amorphous InGaZnO4 of low density (5.53 g/cm³), O atom (neighbours Ga at 1.83 Å (which has 4 O), In at 2.19 Å (6 O), In at 2.21 Å (6 O)), defect-free, quenched sample 3, rearranged to a lower form, 1 eV broadening, energy scale calibrated to ZnO's measured peak by r²SCAN with half a core hole (remark: not checked against measurements; a learned potential made the glass) → peak absorption cross section at the oxygen K edge (1st peak out of 2) 1.15 Mb, O K-edge XAS intensity at the top of peak 2 of 2 (as a cross section) 0.96 Mb